r²SCAN+rVV10 gives the etch step (*O)SiF3 + COF2(g) → *OCOF + SiF4(g) (COF2 breaking the last Si-O back bond; once the site has reacted with 2 HF) on α-cristobalite SiO2(101) with 4.9 F per nm² (1.63 nm² cell) an interatomic distance between the newly bonded O and C atoms in the product of 1.33 Å.